Calculated properties

We ran r2SCAN+rVV10 on the band of the Si-O stretch of O bonded to Hf and Si (mixed with the Hf-O stretch of O bonded to Hf and Si; one mode per cell) at the reacting site before the step O-HfCl3* + MeOH → O-HfCl2(OMe)* + HCl (earlier: HfCl4 binds at O-H and loses Cl as HCl) on α-cristobalite SiO2(101) with 4.9 single silanols per nm² (1.6 nm² cell) (remark: not checked against measurements) and found that its IR intensity per cell from the dynamic dipole normal to the surface is 340 km/mol.

We ran rev-vdW-DF2 on the band of the O-H stretch of OH bonded to two Al (the lower in wavenumber of 2 such; one mode per cell) at the reacting site before the step O-H* + RuCp2 → O-Ru(C5H5)* + CpH on hydroxylated alpha-Al₂O₃ (0001) carrying 15.3 × 10¹⁴ bridging OH/cm² (in-plane cell area of 1.4 nm²) (remark: not checked against measurements) and found that its IR intensity per cell from the dynamic dipole normal to the surface is 6.3 km/mol.

When the band of the antisymmetric N-H stretch of NH2 bonded to Si (the higher in wavenumber of 2 such; one mode per cell) at the reacting site after the step N-H* + MoO2Cl2 → N-MoO2Cl* + HCl on Si(100)-2×1 saturated with one NH₂ and one H per dimer (NH₂ groups aligned on one side of the row) (in-plane cell area of 1.2 nm²) is calculated with r2SCAN+rVV10 (remark: not checked against measurements; the product may have lower forms), the IR intensity per cell from the dynamic dipole normal to the surface is 1.1 km/mol.

We ran r2SCAN+rVV10 on the band of the symmetric C-H stretch of CH3 bonded to N (6 modes per cell) at the reacting site after the step Ti(NMe2)4 → Ti(NMe2)3* + NMe2* on Ru(0001)-(2×2)-O (hcp hollow, 1/4 ML) (in-plane cell area of 1.0 nm²) (remark: not checked against measurements; the product may have lower forms) and found that its IR intensity per cell from the dynamic dipole normal to the surface is 83 km/mol.

We ran rev-vdW-DF2 on the band of the C-H stretch of CH bonded to two C and Co (the lower in wavenumber of 2 such; 2 modes per cell) at the reacting site after the step CoCp(CO)2 → Co(C5H5)(CO)* + CO* on Mo(110) with no preadsorbed species (in-plane cell area of 1.1 nm²) (remark: not checked against measurements; the product may have lower forms) and found that its IR intensity per cell from the dynamic dipole normal to the surface is 0.0 km/mol.

We ran DFT-PBEsol on the band of the symmetric N-H stretch of weakly hydrogen-bonded NH2 bonded to Hf and Si (one mode per cell) at the reacting site after the step N-Hf(NH2)(NEtMe)2* + NH3 → N-Hf(NH2)2(NEtMe)* + HNEtMe (earlier: Hf(NEtMe)4 binds at N-H and loses NEtMe as HNEtMe, then NH3 replaces the grafted group's NEtMe with NH2, releasing HNEtMe) on β-Si₃N₄(0001) with surface densities of 6.0 nm⁻² for NH₂ and 6.0 nm⁻² for NH (in-plane cell area of 1.5 nm²) (remark: not checked against measurements; the product may have lower forms; rough, from few k-points) and found that its infrared band strength per cell, summed over the two in-plane axes is 30 km/mol.

When the band of the O-H stretch of OH bonded to Ga and In (one mode per cell) at the reacting site after the step O-H* + O-AlCl2* → (O)2AlCl* + HCl (earlier: AlCl3 monomer binds at O-H and loses Cl as HCl) on a-InGaZnO₄ (6.9 OH/nm²) (in-plane cell area of 1.2 nm²) is calculated with DFT-PBEsol (remark: not checked against measurements; one small patch, and a learned potential made the glass; other bonds also changed, which the equation doesn't show; the product may have lower forms), the IR intensity per cell from the dynamic dipole normal to the surface is 4.4 km/mol.